Calculated properties

Ni3Te4 (C2/m), on the lattice of Sn3Te4 by DFT-PBEsol -> mean distance to the nearest neighbour 2.474 Å, mean distance from the Ni site to its 6 nearest neighbours 2.950 Å
V2CoNiSi2 (P-4m2), +1% biaxial strain in the (001) plane, other dimensions held by DFT-PBEsol -> mean distance to the nearest neighbour 2.336 Å, shortest distance from Co to its first shell of neighbours 2.327 Å, longest distance from Co to its first shell of neighbours 2.362 Å
BaMgCu intermetallic (P4/nmm), under biaxial strain of +2% in the (001) plane, other dimensions fixed by DFT-r2SCAN -> mean distance to the nearest neighbour 2.975 Å, shortest distance from Mg to its first shell of neighbours 2.740 Å, longest distance from Mg to its first shell of neighbours 3.140 Å
thortveitite-type In₂Ge₂O₇ (C2/m) by DFT-PBEsol (remark: doubtful) -> mean distance to the nearest neighbour 1.823 Å
ZrS2, sheet by DFT-r2SCAN -> mean distance to the nearest neighbour 2.570 Å, height between the outermost atoms 2.873 Å, lattice constant a 3.691 Å, mean distance from the Zr site to its 6 nearest neighbours 2.570 Å
NaAlW2O8 (P-3m1), on the lattice of InAlW2O8 by DFT-HSE06 -> mean distance to the nearest neighbour 1.886 Å, mean distance from the Na site to its 20 nearest neighbours 3.418 Å
vanadium manganese gallium oxide (VMn₂GaO₆) (R3), under biaxial strain of +1.6% in the (0001) plane, other dimensions fixed by DFT-r2SCAN -> mean distance to the nearest neighbour 1.941 Å, shortest distance from O to its first shell of neighbours 1.897 Å, longest distance from O to its first shell of neighbours 2.180 Å
Ti6Cd2P (P-62m), on the lattice of Ti6Ga2P by DFT-r2SCAN -> mean distance to the nearest neighbour 2.540 Å, mean distance from the Cd site to its 9 nearest neighbours 2.739 Å
lanthanum gold zinc silicide (LaAuZn₂Si) (Imm2), uniaxial strain ∥ [100]: +2.4%, transverse dimensions constant by DFT-r2SCAN -> mean distance to the nearest neighbour 2.660 Å, shortest distance from Au to its first shell of neighbours 2.537 Å, longest distance from Au to its first shell of neighbours 2.639 Å
Hg3 Pb4 S6 Se1 (R3m), keeping the Cd₄Hg₃S₆Se lattice by DFT-r2SCAN -> mean distance to the nearest neighbour 2.596 Å, mean distance from the Pb site to its 4 nearest neighbours 2.754 Å
Bi2SbS2 (C2/m), on the lattice of Bi2AsS2 by DFT-r2SCAN -> mean distance to the nearest neighbour 2.630 Å, mean distance from the Sb site to its first shell of neighbours 2.752 Å
As1 Hg1 In1 Se1 (R3m), shear strain of +2.25% between the [1-100] and [11-20] directions by DFT-PBEsol -> mean distance to the nearest neighbour 2.602 Å, shortest distance from Se to its first shell of neighbours 2.632 Å, longest distance from Se to its first shell of neighbours 2.709 Å
ZrRh₄Ga₃ intermetallic (R-3m), under biaxial strain of +2% in the (0001) plane, other dimensions fixed by DFT-r2SCAN -> mean distance to the nearest neighbour 2.594 Å, shortest distance from Zr to its first shell of neighbours 2.729 Å, longest distance from Zr to its first shell of neighbours 3.098 Å
BaHgAsF (P4/nmm), on the lattice of BaCdAsF by DFT-r2SCAN -> mean distance to the nearest neighbour 2.740 Å, mean distance from the Hg site to its 8 nearest neighbours 2.972 Å
La6PAs5 (C2/m), +3% shear strain between [001] and [010] by DFT-r2SCAN -> mean distance to the nearest neighbour 3.054 Å, shortest distance from La to its first shell of neighbours 3.032 Å, longest distance from La to its first shell of neighbours 3.137 Å
Ti4S2Se5Te (P3m1), on the lattice of Zr4S2Se5Te by r²SCAN+D3(BJ) -> mean distance to the nearest neighbour 2.581 Å, mean distance from the Ti site to its 6 nearest neighbours 2.605 Å
L12 VPt₃, under biaxial strain of +3% in the (001) plane, other dimensions fixed by DFT-PBEsol -> mean distance to the nearest neighbour 2.777 Å, shortest distance from V to its first shell of neighbours 2.777 Å, longest distance from V to its first shell of neighbours 2.817 Å
sodium uranium oxide (Na₂UO₄) (Pbam), shear strain of +1.5% between the [100] and [010] directions by DFT-r2SCAN -> mean distance to the nearest neighbour 2.117 Å, shortest distance from U to its first shell of neighbours 1.915 Å, longest distance from U to its first shell of neighbours 1.921 Å
Rh5Co (P-3m1), +1% biaxial strain in the (0001) plane, other dimensions held by DFT-PBEsol -> mean distance to the nearest neighbour 2.618 Å, shortest distance from Rh to its first shell of neighbours 2.561 Å, longest distance from Rh to its first shell of neighbours 2.697 Å
tin oxide (SnO₂) (Fd-3m), uniaxial strain ∥ [110]: -3.6%, transverse dimensions constant by DFT-HSE06 -> mean distance to the nearest neighbour 2.074 Å, shortest distance from O to its first shell of neighbours 2.065 Å, longest distance from O to its first shell of neighbours 2.085 Å
α-CO, uniaxially strained by -1.2% along [001] by HSE06+D3 -> mean distance to the nearest neighbour 1.132 Å, shortest distance from O to its first shell of neighbours 1.132 Å, longest distance from O to its first shell of neighbours 1.132 Å
cesium platinum fluoride (CsPtF₆) (R-3m), uniaxial strain ∥ [1-100]: -3%, transverse dimensions constant by DFT-r2SCAN -> mean distance to the nearest neighbour 2.037 Å, shortest distance from Cs to its first shell of neighbours 2.949 Å, longest distance from Cs to its first shell of neighbours 3.235 Å
hexagonal La₂O₃ (P-3m1), uniaxial strain ∥ [11-20]: +2%, transverse dimensions constant by DFT-PBEsol -> mean distance to the nearest neighbour 2.430 Å, shortest distance from La to its first shell of neighbours 2.366 Å, longest distance from La to its first shell of neighbours 2.735 Å
Bi2 Ge2 Te5 (Cm), under biaxial strain of +1.6% in the (100) plane, other dimensions fixed by DFT-HSE06 -> mean distance to the nearest neighbour 2.835 Å, shortest distance from Bi to its first shell of neighbours 2.917 Å, longest distance from Bi to its first shell of neighbours 3.429 Å
potassium gallium bromide (KGaBr₆) (P1), uniaxial strain ∥ [001]: -3%, transverse dimensions constant by DFT-r2SCAN -> mean distance to the nearest neighbour 2.493 Å, shortest distance from K to its first shell of neighbours 3.421 Å, longest distance from K to its first shell of neighbours 3.710 Å
HfZrVSe6 (R3), on the lattice of HfZrVS6 by rVV10 -> mean distance to the nearest neighbour 2.564 Å, mean distance from the Se site to its 3 nearest neighbours 2.612 Å
yttrium lead silicide (Y₂PbSi) (Amm2), keeping the Y₂SiGe lattice by DFT-r2SCAN -> mean distance to the nearest neighbour 2.784 Å, mean distance from the Pb site to its 2 nearest neighbours 2.712 Å
Cu2 Se3 Si1 (P2₁/c), under biaxial strain of +1.5% in the (001) plane, other dimensions fixed by DFT-PBEsol -> mean distance to the nearest neighbour 2.342 Å, shortest distance from Si to its first shell of neighbours 2.263 Å, longest distance from Si to its first shell of neighbours 2.348 Å
manganese ruthenium silicide (MnRuSi) (Cm), keeping the MnFeSi lattice by DFT-PBEsol -> mean distance to the nearest neighbour 2.338 Å, mean distance from the Ru site to its 8 nearest neighbours 2.393 Å
Pd₃In₄ intermetallic (C2/m), keeping the Au₃In₄ lattice by DFT-PBEsol -> mean distance to the nearest neighbour 2.770 Å, mean distance from the Pd site to its 8 nearest neighbours 2.825 Å
lanthanum manganese germanide (LaMnGe) (P4/nmm), uniaxial strain ∥ [001]: +2%, transverse dimensions constant by DFT-PBEsol -> mean distance to the nearest neighbour 2.665 Å, shortest distance from Mn to its first shell of neighbours 2.473 Å, longest distance from Mn to its first shell of neighbours 2.473 Å
O2 Pb1 S2 Sr1 Zn2 (P3m1), uniaxial strain ∥ [11-20]: +2.4%, transverse dimensions constant by r²SCAN+rVV10 -> mean distance to the nearest neighbour 2.154 Å, shortest distance from O to its first shell of neighbours 1.908 Å, longest distance from O to its first shell of neighbours 1.926 Å